Computed values

reaction Mo((CH3)3CN)2(N(CH3)2)2* → Mo((CH3)3CN)2(CH3NCH2)(N(CH3)2)* + H* on Mo(321) precovered with 3.0 N(CH3)2 per nm², 1.67 nm² cell
functional: r²SCAN+rVV10//rev-vdW-DF2
remark: the same calculation in rev-vdW-DF2 missed its lab check on clean surfaces' barriers; any barrier to entering the layer is left out; further bonds break past the saddle
transition-state level on the energy profile, with the gas-phase reactant as zero: -0.32 eV

the reaction AlH2(acac)* → AlH2* + acac* on Ir(111), acac: acetylacetonate
functional: rev-vdW-DF2
remark: this method missed its lab check; the barrier may be far too high, as the path may not begin at the reactant's lowest pose
transition-state level on the energy profile, with the gas-phase reactant as zero: -1.45 eV

reaction Rh(EtCp)(chd)* → Rh(chd)* + (EtCp)* on Rh(111) precovered with 1.3 (EtCp) per nm², 1.57 nm² cell, chd: 1,3-cyclohexadiene
functional: rev-vdW-DF2
remark: this method missed its lab check on clean surfaces' barriers; the path may rise further; any barrier to entering the layer is left out; only an estimate, as no saddle converged
transition-state level on the energy profile, with the gas-phase reactant as zero: -0.68 eV

the reaction N2H4* → 2 NH2* on Ru(0001) precovered with 1.9 chd per nm², 1.59 nm² cell, chd: 1,3-cyclohexadiene
functional: optB88-vdW//rev-vdW-DF2
remark: the same calculation in rev-vdW-DF2 missed its lab check on clean surfaces' barriers; any barrier to entering the layer is left out
transition-state level on the energy profile, with the gas-phase reactant as zero: -1.08 eV